First-principles data

## Ti2NbCo6Ni3 (R3m), -0.5% biaxial strain in the (11-20) plane
HSE06 results
theoretical VBM–CBM gap: 0.00 eV

## rhombohedral In2Al5Sb6As (R3m, no. 160)
PBEsol results
theoretical VBM–CBM gap: 0.00 eV

## monoclinic C8H2F4O4 (C2/m, no. 12)
HSEsol results
theoretical VBM–CBM gap: 5.20 eV

## rhombohedral Cs3Rb2CuBiSb (R3m, no. 160), under an applied pressure of 2 GPa
HSE06 results
theoretical VBM–CBM gap: 1.68 eV

## tetragonal Na2TiWN4 (I-4, no. 82)
HSE06 results
theoretical VBM–CBM gap: 3.55 eV

## SrSb4O6Br2 (I4/mmm), +1.5% biaxial strain in the (001) plane, other dimensions held
HISS+SOC results
theoretical VBM–CBM gap: 1.30 eV

## BaSr2MgBi2O (I4mm)
HSE06 results
theoretical VBM–CBM gap: 0.39 eV

## monoclinic Ni5Te8 (C2/m, no. 12)
N12 results
theoretical VBM–CBM gap: 0.00 eV

## Na2LiNiH6 (Fm-3m), at 6 GPa
PBEsol results
theoretical VBM–CBM gap: 0.00 eV

## triclinic Ag4CdHgSn2S4Se4 (P1, no. 1)
r2SCAN+rVV10 results
theoretical VBM–CBM gap: 0.21 eV

## tetragonal ZnCoSe2 (P-4m2, no. 115)
HSE06 results
remark: not the ground state; doubtful
theoretical VBM–CBM gap: 1.06 eV

## Ag4CuCl5 (R3m)
HSE06 results
theoretical VBM–CBM gap: 2.06 eV

## TiGeO4 (I-4m2)
HSE06 results
theoretical VBM–CBM gap: 4.03 eV

## tetragonal InAu2Sb (P4/mmm, no. 123)
AM05 results
theoretical VBM–CBM gap: 0.00 eV

## MgLaLuO4 (Aem2), at 4 GPa
HSE06@PBE results
theoretical VBM–CBM gap: 5.85 eV

## orthorhombic Pb2SnSSe2 (Imm2, no. 44)
PBE0 results
theoretical VBM–CBM gap: 0.76 eV